cubic Si (space group Fd-3m), Si primary knock-on atom (PKA), struck atom bonded to 4 Si, 22.6 eV transferred, single event, 144 atoms per cell, 0 K, initial momentum along [-1 0.19 0], 47° off the direction to a bonded atom, Si lying 4.3 Å downrange at a lateral offset of 1.5 Å
functional: r2SCAN molecular dynamics
remark: from the last frame, without relaxing
number of surviving Si vacancies: 1
final count of defect atoms (interstitials + shifted atoms + antisites): 2
number of atoms relocated to another lattice site of their own species: 2
distance between the initial and final positions of the primary knock-on atom (PKA): 5.2 Å